DFT results

compound  symmetry  system  functional  remark  result
TiZnIn2  P4/mmm  -  WC  doubtful: differences from other cells or methods may come from unequal k-meshes, smearings or other settings  lowest q = 0 optical phonon frequency ν_opt (minus sign if imaginary) 98.08 1/cm
orthorhombic CaLaPdCu  Amm2  -  GGA-PBEsol  -  lowest q = 0 optical phonon frequency ν_opt (minus sign if imaginary) 91.97 1/cm
rhombohedral Pb4CdSTe4  R3m  +3.6% [11-20]/[1-100] shear strain  GGA-PBEsol  -  lowest q = 0 optical phonon frequency ν_opt (minus sign if imaginary) 31.71 1/cm
trigonal MgHgSe2  P3m1  -  SevenNet-l3i5 (machine-learned potential)  -  lowest q = 0 optical phonon frequency ν_opt (minus sign if imaginary) 21.67 1/cm
rhombohedral SiP  R-3m  pressure: 3 GPa  rev-vdW-DF2  -  lowest q = 0 optical phonon frequency ν_opt (minus sign if imaginary) 104.3 1/cm
tetragonal Mg2NiAg  P4/mmm  -  GGA-PBEsol  -  lowest q = 0 optical phonon frequency ν_opt (minus sign if imaginary) 113.1 1/cm; 300 K lattice-scattering resistivity in the basal plane 4.769 μΩ cm; c-axis ρ_e-ph at 300 K 5.057 μΩ cm; electron-phonon coupling parameter 0.196; electron MFP at 300 K 19.43 nm
orthorhombic TiNbCu3Al  Amm2  -  GGA-PBEsol  -  lowest q = 0 optical phonon frequency ν_opt (minus sign if imaginary) 76.45 1/cm
Ge7Si  Cm  -  r2SCAN meta-GGA  -  lowest q = 0 optical phonon frequency ν_opt (minus sign if imaginary) 67.44 1/cm
tetragonal AcZn2VN4  I-42m  uniaxial strain ε = +2% along [001]  r2SCAN meta-GGA  -  lowest q = 0 optical phonon frequency ν_opt (minus sign if imaginary) 130.8 1/cm; mean clamped-ion dielectric constant 8.047; long-wavelength refractive index n_∞ averaged over polarisation directions 2.837
trigonal BaCdCu2P2  P-3m1  -  GGA-PBEsol  -  lowest q = 0 optical phonon frequency ν_opt (minus sign if imaginary) 83.86 1/cm
rhombohedral K2H6GeO6  R-3  -  r2SCAN meta-GGA  -  lowest q = 0 optical phonon frequency ν_opt (minus sign if imaginary) 111.2 1/cm; mean clamped-ion dielectric constant 2.569; long-wavelength refractive index n_∞ averaged over polarisation directions 1.603; optical birefringence (extraordinary minus ordinary) 0.027
A15 V3Pt  Pm-3n  -0.75% uniaxial strain along [110]  GGA-PBEsol  -  lowest q = 0 optical phonon frequency ν_opt (minus sign if imaginary) 91.36 1/cm
orthorhombic Li2Ga  Cmcm  uniaxial strain ε = +1% along [010]  GGA-PBEsol  -  lowest q = 0 optical phonon frequency ν_opt (minus sign if imaginary) 73.89 1/cm
monoclinic C2H3AgClN  P2_1/m  pressure: 3 GPa  HSE06+D3(BJ)  -  lowest q = 0 optical phonon frequency ν_opt (minus sign if imaginary) 33.21 1/cm
orthorhombic BeCd2Zn2Te5  Imm2  -  r2SCAN meta-GGA  -  lowest q = 0 optical phonon frequency ν_opt (minus sign if imaginary) 32.01 1/cm; mean clamped-ion dielectric constant 7.572; long-wavelength refractive index n_∞ averaged over polarisation directions 2.752
tetragonal TiNbPt6  P4/mmm  -  GGA-PBEsol  -  lowest q = 0 optical phonon frequency ν_opt (minus sign if imaginary) 86.65 1/cm; 300 K lattice-scattering resistivity in the basal plane 42.39 μΩ cm; c-axis ρ_e-ph at 300 K 57.22 μΩ cm; electron-phonon coupling parameter 0.366; electron MFP at 300 K 3.709 nm
Cu2ZnSiS4  Pc  +2% uniaxial strain along [100]  r2SCAN meta-GGA  -  lowest q = 0 optical phonon frequency ν_opt (minus sign if imaginary) 70.50 1/cm; mean clamped-ion dielectric constant 6.750; long-wavelength refractive index n_∞ averaged over polarisation directions 2.598
cubic Zr3MnO  Pm-3m  -  HSE06 hybrid DFT  -  lowest q = 0 optical phonon frequency ν_opt (minus sign if imaginary) 160.3 1/cm
orthorhombic MgScPt  Cmcm  -  PET-OMat-S (machine-learned potential)  -  lowest q = 0 optical phonon frequency ν_opt (minus sign if imaginary) 76.49 1/cm
tetragonal CdAs2  I4_122  -4.5% equibiaxial strain in (110), other strain components zero  r2SCAN meta-GGA  -  lowest q = 0 optical phonon frequency ν_opt (minus sign if imaginary) 44.73 1/cm
La3In2Ga  P-3m1  +0.75% uniaxial strain along [11-20]  GGA-PBEsol  -  lowest q = 0 optical phonon frequency ν_opt (minus sign if imaginary) 59.35 1/cm
cubic Y3HfO  Pm-3m  -  GGA-PBEsol  -  lowest q = 0 optical phonon frequency ν_opt (minus sign if imaginary) 105.0 1/cm; electron-phonon coupling parameter 0.538; electron MFP at 300 K 2.881 nm
trigonal MgCdZnO3  P-3m1  uniaxial [0001] strain of -3%, laterally clamped  GGA-PBEsol  -  lowest q = 0 optical phonon frequency ν_opt (minus sign if imaginary) 64.61 1/cm
trigonal BiSI  P3m1  -  HSE06+D3  -  lowest q = 0 optical phonon frequency ν_opt (minus sign if imaginary) 61.63 1/cm
trigonal B3AlAsSb3  P3m1  -  PET-OMAD-S (machine-learned potential)  -  lowest q = 0 optical phonon frequency ν_opt (minus sign if imaginary) 49.84 1/cm
monoclinic Sn3GeO4  Pm  -  rVV10  -  lowest q = 0 optical phonon frequency ν_opt (minus sign if imaginary) 23.52 1/cm
BaAg2TiF8  P2/m  -  PET-MAD-S 1.6 (machine-learned potential)  -  lowest q = 0 optical phonon frequency ν_opt (minus sign if imaginary) 36.94 1/cm
VCo2Zn  P4/mmm  +1.5% shear strain between [110] and [001]  r2SCAN meta-GGA  -  lowest q = 0 optical phonon frequency ν_opt (minus sign if imaginary) 180.1 1/cm
Ti3Pt3GeSi2  Imm2  -  PET-OMat-S (machine-learned potential)  -  lowest q = 0 optical phonon frequency ν_opt (minus sign if imaginary) 95.09 1/cm; average lattice thermal conductivity at 300 K 19.01 W/(m K); isotopically pure lattice thermal conductivity κ_pure at 300 K, averaged over x, y and z 19.41 W/(m K)
monoclinic Ag2CdSiSSe3  Cm  +2% equibiaxial strain in (001), other strain components zero  HSE12  -  lowest q = 0 optical phonon frequency ν_opt (minus sign if imaginary) 40.07 1/cm
trigonal ScCu2AlO4  P-3m1  -  PET-OMat-S (machine-learned potential)  -  lowest q = 0 optical phonon frequency ν_opt (minus sign if imaginary) 51.50 1/cm; average lattice thermal conductivity at 300 K 12.66 W/(m K); lattice thermal conductivity κ_⊥ (normal to c) at 300 K 10.46 W/(m K); lattice thermal conductivity parallel to c (300 K) 17.07 W/(m K); isotopically pure lattice thermal conductivity κ_pure at 300 K, averaged over x, y and z 12.79 W/(m K)
trigonal Li2BaCaSb2  P-3m1  -  r2SCAN meta-GGA  -  lowest q = 0 optical phonon frequency ν_opt (minus sign if imaginary) 71.21 1/cm